isolated gold adatom on the (100) surface of copper subjected to 1.5% tensile biaxial strain; RPBE (remark: the same calculation in r2SCAN+rVV10 missed its lab check on metal adatoms); adsorption energy relative to the free atom (negative = bound): -2.688 eV
atomic C on the N-terminated ε-TaN(10-11) surface, 1.2 C/nm², most stable site; r²SCAN+rVV10 on rescaled rev-vdW-DF2 geometries (remark: the same calculation in rev-vdW-DF2 missed its lab check on pure metals); ΔE_ads(C) vs. CH₄(g) − 2 H₂(g) (< 0 exothermic): 1.90 eV
anatase TiO2 (I41/amd) with Ta on 6.25% of the Ti sites (1.8×10²¹ cm⁻³), periodic array of neutral dopants, at the undoped r2SCAN lattice, no spin-orbit coupling; LAK on r²SCAN geometries (remark: the same calculation in HSE06 missed its lab check); rigid-band conductivity effective mass of the pure host at the same free-electron density: 1.14 m_0; rigid-band unscreened plasma energy of the pristine host at equal electron density: 1.49 eV
Al₄AsSb₃ in P-43m, #215, Ba incorporated on the Al sublattice, ordered alloy; HSE06 (remark: spin-orbit coupling matters here, and is left out; not checked against measurements); acceptor ionization energy (0/-): 0.53 eV; charge-state transition level (0/-) under the CBM: 0.89 eV
clean monoclinic ZrO₂(-111) surface, etch step ClF3(g) → ClF2 (on 1 O) + F (on 1 Zr) (ClF3 breaking its Cl-F bond), 1.33 nm² supercell; rev-vdW-DF2//r²SCAN+rVV10 (remark: not checked against measurements; a barrierless path may exist; other bonds change too); E_a from the start of the path: 0.00 eV; transition-state energy relative to the separated reactants: -1.40 eV; back-reaction barrier: 0.13 eV; overall energy barrier (largest rise from any state to a later one): 0.00 eV
gaseous MoCl4(NCMe)2, name: bis(acetonitrile)tetrachloromolybdenum; binary-encounter-Bethe (BEB) theory on G0W0 levels//ωB97X-D3(BJ) (remark: not checked against measurements); Maxwell-averaged electron ionisation rate coefficient ⟨σv⟩ at T_e = 2 eV: 1.4e-15 m³/s; Maxwell-averaged electron ionisation rate coefficient ⟨σv⟩ at T_e = 3 eV: 1e-14 m³/s; Maxwell-averaged electron ionisation rate coefficient ⟨σv⟩ at T_e = 5 eV: 5.9e-14 m³/s; Maxwell-averaged electron ionisation rate coefficient ⟨σv⟩ at T_e = 10 eV: 2.7e-13 m³/s
entrance-channel complex of the protolysis RuF₅(g) + (CH₃)₂NNH₂(g) → Ru(CH₃N(CH₃)NH)F₄(g) + HF(g), quartet state; PBE0-D3(BJ)//ωB97X-D3(BJ) (remark: not checked against measurements; spin-contaminated); relative enthalpy at 298 K (vs. separated reactants): -176.3 kJ mol⁻¹
diffusion of the pair of substitutional Sb and a vacancy on Si sites along the (011) twin boundary in C54 TiSi2, cell setting with a < b < c; r2SCAN (remark: not checked against measurements); energy change on moving the defect from bulk TiSi₂ to the boundary (negative if energetically favourable): -0.96 eV
rutile TiO2 in P42/mnm, Mo on Ti's site, charge 0, spin 1, about C2h symmetry, nucleus: Ti with 6 O at 1.93 to 1.98 Å, 3.58 Å from the atom with the most spin, mean of 2 alike; r²SCAN on HSE06 geometries; N↑ − N↓ in the atom's Voronoi cell: 0.037 electrons
gaseous Si(nPr)Cl, name: chloro(propyl)silicon; G0W0@ωB97X-D3(BJ)//ωB97X-D3(BJ) (remark: not checked against measurements); binding energy of occupied level 10 counted down from the HOMO, degenerate levels counted once: 22.4 eV; binding energy of occupied level 11 counted down from the HOMO, degenerate levels counted once: 25.0 eV; binding energy of occupied level 12 counted down from the HOMO, degenerate levels counted once: 25.2 eV
amorphous Ga2O3, Ga atom (bonded to 6 O; 3.11 Å from the defect) at interstitial H (charge -1; as a hydroxyl; nearest metals Ga at 2.5 Å, Ga at 2.5 Å, Ga at 2.8 Å, Ga at 2.9 Å and Ga at 3.1 Å); r2SCAN (remark: not checked against measurements; a learned potential made the glass; metals trap two of the electrons; without the cell's charged background, about 0.2 eV higher per unit of positive charge; with the core hole its sign may differ); initial-state gallium 1s core-electron binding energy minus its mean value in the film without defects: -0.65 eV; initial-state contribution to the Ga 1s binding energy shift, referenced to the same atom with no defect present: -0.04 eV
a Si vacancy near the interface of nitrided SiO2 on the polar faces of 4H-SiC, 1.3 Å into the 4H-SiC from interface 2, the C face, (000-1), of 4H-SiC against nitrided SiO2, at a site bonded to 2 C + 2 N; HSE06 (remark: one site in one model); net spin magnetic moment in charge state -2: 0.00 μ_B; shortest interatomic distance across the vacant site, N-C, for charge state q = -2: 1.50 Å
F⁻-mediated scission of the Si–O bond of Si(CH₂NH₂)(OH)₂-OSiH₃, a cluster model of a low-κ film or a silane monolayer, in water, 3 additional explicit H₂O, etchant at 1 mol L⁻¹, associative reaction path; ωB97M-V/SMD//B3LYP-D4 (remark: this method missed its lab check); E_elec(RC) rel. to isolated reactants: -75.3 kJ mol⁻¹; electronic energy of TS1 (Si–F bond formation) relative to the isolated reactants: -41.9 kJ mol⁻¹; electronic energy of the adduct intermediate relative to the separated reactants: -60.2 kJ mol⁻¹; electronic energy of TS2 (Si-O bond cleavage) relative to the separated reactants: -20.6 kJ mol⁻¹; ΔE_el(separated reactants → product complex): -59.3 kJ mol⁻¹
low-density amorphous InGaZnO₄ (4.75 g/cm³), O atom (neighbours Ga at 1.85 Å (which has 4 O), Zn at 1.99 Å (4 O), In at 2.04 Å (5 O)), defect-free, melt-quenched sample 6, broadened by 1 eV, energy scale aligned to the experimental peak of ZnO; r²SCAN with half a core hole (remark: such values missed their lab check; a learned potential made the glass); leading-edge position of the O K-edge XAS at σ_abs = 0.25 Mb: 531.78 eV; centre of gravity of the oxygen K-edge X-ray absorption spectrum over 528–548 eV: 538.83 eV; O K-edge XANES peak energy (peak 1 of 3): 535.4 eV; O K-edge absorption peak energy (2nd of 3 peaks): 538.3 eV; O K-edge absorption peak energy (3rd of 3 peaks): 545.2 eV
alpha-Al2O3 in R-3c, C on Al's site next to a vacancy of Al, charge +2, spin 2, about C1 symmetry, nucleus: Al with 6 O at 1.83 to 2.01 Å, 1.86 Å from the atom with the most spin; DD-PBE0 on HSE06 geometries (remark: the ground state is unsure); aluminum-27 nuclear quadrupole coupling eQV_zz/h: -2.96 MHz; N↑ − N↓ in the atom's Voronoi cell: -0.009 electrons
a 2-atom Ni cluster on TiN(111), with a full layer of F in the places of the next N, lowest flat-lying form; r²SCAN+rVV10 (remark: the flat form may be barely stable, or a saddle; an idealized termination); shortest Ni-Ni distance in the cluster: 2.20 Å; closest contact with a surface F atom: 2.04 Å; total Bader charge of the cluster: 0.50 e; sum of the Hirshfeld spin moments of the cluster atoms: 2.4 μ_B; cluster adhesion energy referenced to the unrelaxed gas-phase cluster in its supported shape (positive means bound): 0.70 eV